lanthanum iridium hydride (LaIrH6) (#166)
functional: r2SCAN shifted to the HSE06 gap
direct absorption edge (α = 1 μm⁻¹): 3.32 eV
calculated blueshift of the absorption onset from the bandgap: 0.01 eV
direct absorption edge (α = 10 μm⁻¹): 3.47 eV
α_dir(589 nm): 0.00 per μm
maximum theoretical PV efficiency for a 0.5-micrometer-thick absorber (direct absorption only): 2.2 %

platinum indium silicide (PtInSi) (#129)
functional: DFT-r2SCAN
shear modulus: 34.1 GPa
elastic modulus (E): 94.3 GPa
Poisson ratio (ν): 0.38
theoretical density: 10 g/cm³
bulk modulus (K): 134 GPa
A_U: 0.25

HfRh6Ga intermetallic (#123)
functional: DFT-r2SCAN
Rh–Rh nearest-neighbor distance: 2.66 angstrom
Rh–Ga nearest-neighbor distance: 2.69 angstrom
Hf–Rh nearest-neighbor distance: 2.74 angstrom

rubidium potassium plutonium oxide (Rb2K3PuO6) (#12)
functional: r2SCAN+U
μ_Pu: 1.30 μ_B

GeOSe (#5)
functional: r2SCAN+rVV10
number of 4p electrons per selenium atom in filled states: 4.3
centroid of the occupied Se 4p PDOS (E_VBM = 0): -2.21 eV

Ni5Cu2Sn intermetallic (#139)
functional: DFT-r2SCAN
spin contribution to the total magnetic moment with SOC: 0.35 μB per formula unit

thallium uranium fluoride (Tl2UF6) (#71)
functional: r2SCAN+U shifted to the HSE06 gap
n_a(589 nm): 1.71
index of refraction for b-polarized light (589 nm): 1.72
n (E ∥ c, λ = 589 nm): 1.73

sodium thallium plutonium chloride (NaTlPuCl6) (#163)
functional: r2SCAN+U
Pu–Cl nearest-neighbor distance: 2.61 angstrom
Na–Cl nearest-neighbor distance: 2.80 angstrom
Tl–Cl nearest-neighbor distance: 3.20 angstrom

Rb2AmP4O12 (I-4)
functional: DFT-r2SCAN
m_n* parallel to the (001) plane: 0.49 m0
electron effective mass along the c axis: 0.53 m0

yttrium magnesium copper germanide (Y2MgCu3Ge4) (#115)
functional: DFT-r2SCAN
electric field gradient V_zz at Y: 4.15 ×10²¹ V/m²
quadrupole asymmetry parameter for yttrium: 0.22
electric field gradient V_zz at Mg: -0.62 ×10²¹ V/m²
quadrupole asymmetry parameter for magnesium: 0.00
magnitude of the Mg quadrupole coupling constant: 2.97 MHz
highest NQR transition frequency for Mg: 0.890 MHz

BaRu2Ga3 intermetallic (#63)
functional: DFT-r2SCAN
11 component of the elastic stiffness tensor in Voigt notation: 122 GPa
12 component of the elastic stiffness tensor in Voigt notation: 60.0 GPa
13 component of the elastic stiffness tensor in Voigt notation: 70.1 GPa
22 component of the elastic stiffness tensor in Voigt notation: 132 GPa
23 component of the elastic stiffness tensor in Voigt notation: 120 GPa
33 component of the elastic stiffness tensor in Voigt notation: 158 GPa

thallium rhodium tungsten oxide (Tl2RhW3O12) (#12)
functional: DFT-HSE06
calculated band-gap energy: 1.20 eV

La6BiP2Te3 (#12)
functional: r2SCAN+rVV10
average atomic basin volume of lanthanum from Bader analysis: 24.1 Å^3
average atomic basin volume of bismuth from Bader analysis: 43.2 Å^3
average atomic basin volume of phosphorus from Bader analysis: 34.1 Å^3
average atomic basin volume of tellurium from Bader analysis: 43.0 Å^3

CaRhGa3 intermetallic (#107)
functional: DFT-r2SCAN
shear modulus: 25.4 GPa
elastic modulus (E): 68.7 GPa
Poisson ratio (ν): 0.35
theoretical density: 6.14 g/cm³
bulk modulus (K): 76.0 GPa
A_U: 0.32

Li4CrPo3O12 (#3)
functional: DFT-r2SCAN
Cr–O nearest-neighbor distance: 1.86 angstrom
Li–O nearest-neighbor distance: 1.90 angstrom
Po–O nearest-neighbor distance: 2.04 angstrom

sodium lithium yttrium selenide (Na2LiY3Se6) (#12)
functional: DFT-HSE06
calculated band-gap energy: 2.62 eV

Na2VO(P2O7) (#14)
functional: r2SCAN+U shifted to the HSE06 gap
static refractive index n(0): 1.65
electronic dielectric constant: 2.74
refractive index at 589 nm: 1.67
long-wavelength refractive-index anisotropy: 0.073
birefringence at a wavelength of 589 nm: 0.079
ν_d: 47

Ti6BSb2 (#189)
functional: DFT-r2SCAN
remark: metallic, and in good metals electrons carry most of the heat
Pugh's ratio B/G: 1.65
speed of sound (longitudinal): 6.30 km s⁻¹
transverse elastic wave velocity v_t: 3.64 km s⁻¹
mean sound velocity v_m: 4.04 km s⁻¹
T_Debye: 471 K
minimum phonon thermal conductivity: 1.2 W m⁻¹ K⁻¹

body-centered cubic lead
functional: DFT-r2SCAN
interband contribution to ε_2 at 0.5 eV: 17
interband contribution to ε_2 at 0.75 eV: 14
interband contribution to ε_2 at 1 eV: 17
interband contribution to ε_2 at 1.25 eV: 17
interband contribution to ε_2 at 1.5 eV: 14
interband contribution to ε_2 at 2 eV: 14

platinum thallium silicide (Pt5TlSi) (#123)
functional: DFT-r2SCAN
11 component of the elastic stiffness tensor in Voigt notation: 283 GPa
12 component of the elastic stiffness tensor in Voigt notation: 212 GPa
13 component of the elastic stiffness tensor in Voigt notation: 151 GPa
33 component of the elastic stiffness tensor in Voigt notation: 280 GPa
44 component of the elastic stiffness tensor in Voigt notation: 52.4 GPa
66 component of the elastic stiffness tensor in Voigt notation: 109 GPa

AgScP2O7 (C2)
functional: DFT-r2SCAN
number of 4d electrons per silver atom in filled states: 9.9
centroid of the occupied Ag 4d PDOS (E_VBM = 0): -1.43 eV
number of 3d electrons per scandium atom in filled states: 1.1
centroid of the occupied Sc 3d PDOS (E_VBM = 0): -5.03 eV
number of 3p electrons per phosphorus atom in filled states: 1.1
centroid of the occupied P 3p PDOS (E_VBM = 0): -6.78 eV

NiGe14Si17 (#6)
functional: DFT-HSE06
calculated band-gap energy: 0.00 eV

ScWCr intermetallic (#74)
functional: DFT-r2SCAN
density of states at the Fermi level with spin-orbit coupling: 0.97 per eV per atom
SOC-corrected cohesive energy: 4.84 eV/atom

Nb5Ga2Sn intermetallic (#69)
functional: DFT-r2SCAN
reflectance at 450 nm: 53 %
reflectance at 550 nm: 53 %
reflectance at 633 nm: 54 %
reflectance at 650 nm: 54 %

YNi2PaO6 (P21/c)
functional: r2SCAN+U
average nickel spin moment with its induced spin polarisation included: 2 μ_B

ScZr3 intermetallic (#194)
functional: DFT-r2SCAN
remark: metallic, and in good metals electrons carry most of the heat
Pugh's ratio B/G: 1.83
speed of sound (longitudinal): 5.12 km s⁻¹
transverse elastic wave velocity v_t: 2.88 km s⁻¹
mean sound velocity v_m: 3.21 km s⁻¹
T_Debye: 333 K
minimum phonon thermal conductivity: 0.74 W m⁻¹ K⁻¹

bismuth scandium oxide (Bi2ScO6) (#150)
functional: DFT-r2SCAN
bare Drude plasma energy: 1.89 eV
minimum unscreened plasma energy over polarizations: 1.56 eV
lowest volume plasmon energy E_p: 1.08 eV
photon-energy span of the clear window above the plasmon: 0.33 eV
solar absorptance of an opaque sample: 75 %
VLT (10 nm film): 68 %

lanthanum titanium germanide (LaTiGe) (#129)
functional: DFT-r2SCAN
E_f: -0.73 eV/atom

Ti4VAu3 intermetallic (#123)
functional: DFT-r2SCAN
real part of the dielectric function at 633 nm: -2.5
imaginary permittivity ε″ at 633 nm: 19

SrPdCuGa2 intermetallic (#119)
functional: DFT-r2SCAN
E_f: -0.52 eV/atom

strontium nickel ruthenium oxide (SrNiRuO6) (#5)
functional: r2SCAN+U shifted to the HSE06 gap
refractive index at 30° from [001] at a wavelength of 589 nm: 2.29
refractive index n at 29° from [100] (λ = 589 nm): 2.42
index of refraction for b-polarized light (589 nm): 2.66

silver vanadium selenide (AgV4Se8) (#216)
functional: r2SCAN+SOC
spin magnetization μ₀M: 0.25 T